[r2SCAN] hexagonal Hf-Ti-Al compound HfTiAl in P6_3/mmc, hexagonal: mean Bader charge (Hf) = 0.54 e, mean Bader charge (Ti) = 0.70 e, mean Bader charge (Al) = -1.23 e
[r2SCAN] tetragonal thallium copper manganese sulfide TlCu2MnS4 in I-42m, tetragonal: theoretical band gap with spin-orbit coupling = 0.00 eV
[r²SCAN+rVV10] triclinic C12H17NO3 in P-1, triclinic: electrons per atom (filled shells, C 2p) = 2.7, band centre from the valence band top (filled shells, C 2p) = -4.34 eV, electrons per atom (filled shells, H 1s) = 0.7, band centre from the valence band top (filled shells, H 1s) = -4.85 eV, electrons per atom (filled shells, O 2p) = 4.6, band centre from the valence band top (filled shells, O 2p) = -3.39 eV
[r2SCAN] Fe6Ga2Al in C2/m: electrons per atom (filled shells, Fe 3d) = 6.8, band centre from the Fermi level (filled shells, Fe 3d) = -2.68 eV, electrons per atom (filled shells, Ga 4s) = 1.2, band centre from the Fermi level (filled shells, Ga 4s) = -7.48 eV, electrons per atom (filled shells, Ga 4p) = 2.7, band centre from the Fermi level (filled shells, Ga 4p) = -3.89 eV